Calculated properties

tetragonal SrMoS4 (No. 141) was studied in r²SCAN, where its calculated smallest direct gap equals 1.278 eV. Within GW (G0W0@PBEsol), Hf4ZrS10 (C2/m) (+1.5% shear strain between [010] and [001]) is found to have a calculated smallest direct gap of 1.837 eV. Within LDA, Pb3Sb2O8 (C2/m) (+1.5% biaxial strain in the (001) plane) is found to have a calculated smallest direct gap of 2.152 eV. Within HSE06, spinel magnesium cobaltite is found to have a calculated smallest direct gap of 4.178 eV. Within HSE06, orthorhombic Hg3ZnS2Se2 (No. 35) (-3% uniaxial deformation along [100]) is found to have a calculated smallest direct gap of 0.579 eV. Within PBEsol, rhombohedral KAg2PCl6 (No. 146) (+3% equibiaxial strain in (0001)) is found to have a calculated smallest direct gap of 2.671 eV. rhombohedral Al5PSb4 (No. 160) (+0.5% equibiaxial strain in (0001)) was studied in HSE06, where its calculated smallest direct gap equals 0.919 eV, its orientationally averaged effective hole mass (harmonic average) equals 0.224 m_e, its energy relative to the unstrained structure equals 0.538 meV per atom and its average in-plane stress (tensile positive) equals 0.647 GPa. trigonal SrZrTeO6 (No. 149) was studied in HSE06, where its calculated smallest direct gap equals 4.714 eV and its median optical transition energy E_med equals 11.23 eV. In the lab, unstrained ZnO (P63mc) shows a band gap of 3.4 eV (298 K). B1 zinc(II) oxide (-1.5% uniaxial deformation along [111]) was studied in PBEsol+D3(BJ), where its calculated smallest direct gap equals 2.418 eV. HfS2 (Fd-3m) was studied in rev-vdW-DF2, where its calculated smallest direct gap equals 0.504 eV. Na2Pt3O4 (Immm) was studied in HSE06, where its calculated smallest direct gap equals 1.846 eV. Within GW (G0W0@r²SCAN), orthorhombic Mg2Zn3Te5 (No. 44) is found to have a calculated smallest direct gap of 2.882 eV. MgCu2TiTe4 (I-42m) was studied in PBEsol+SOC, where its calculated smallest direct gap equals 0.392 eV. monoclinic SnSi4O9 (No. 5) (6 GPa) was studied in GW (G0W0@r²SCAN), where its calculated smallest direct gap equals 5.392 eV. Within MS1, monoclinic CrO2Cl2 (No. 4) is found to have a calculated smallest direct gap of 2.732 eV. orthorhombic ZrSi2O6 (No. 21) (5 GPa) was studied in SCAN, where its calculated smallest direct gap equals 5.760 eV. Within LDA, monoclinic Cd6SnS3Se4 (No. 8) (same cell size and shape as Pb6SnS3Se4) is found to have a calculated smallest direct gap of 0.972 eV. trigonal GeGaSbSe (No. 156) was studied in r²SCAN+D3(BJ), where its calculated smallest direct gap equals 0.562 eV. Within GW (G0W0@HSE06), orthorhombic Ge2H6O2S (No. 63) (-0.75% uniaxial deformation along [010]) is found to have a calculated smallest direct gap of 5.787 eV. Within HSEsol, rhombohedral Sc2BiSbO6 (No. 146) is found to have a calculated smallest direct gap of 4.215 eV. Within HSE06, monoclinic HfTi3S8 (No. 12) is found to have a calculated smallest direct gap of 0.374 eV. Within HSE06, Li2LaYS4 (I-4m2) (on the lattice of Li2YLuS4) is found to have a calculated smallest direct gap of 2.880 eV and a median optical transition energy E_med of 7.061 eV. Within HSE06, tetragonal Ca3In2O6 (No. 139) (same cell size and shape as Sr3In2O6) is found to have a calculated smallest direct gap of 3.179 eV and a median optical transition energy E_med of 8.878 eV. Cd3ZnSe4 (P-43m) was studied in HSE06, where its calculated smallest direct gap equals 1.734 eV and its orientationally averaged effective hole mass (harmonic average) equals 0.277 m_e.